| formula | system | method | remark | Ni 2p3/2 binding energy shift relative to the substrate peak [eV] | Ni 2p3/2 initial-state shift vs. the substrate line [eV] | Ni 2p3/2 XPS shift due to final-state effects, measured from the substrate's own peak [eV] |
|---|---|---|---|---|---|---|
| clean NiSi(010) surface (indexed in Pnma with b as the shortest axis) | surface Ni atom (bonded to 4 Si, and to Cl of the adsorbate; 0.1 Å above the adsorbate-free surface's top heavy atom) beside reacted AlMeCl2 (split into AlCl2 (on Ni and Si) and CH3 (on Si)), adsorbate coverage of 0.89 per nm² | r2SCAN ΔSCF on r2SCAN+rVV10 geometries | its lab check passed, but had no case like this; the thin slab distorts; the surface is metastable, as it has a lower form; other products may be lower | -0.98 | -0.95 | -0.03 |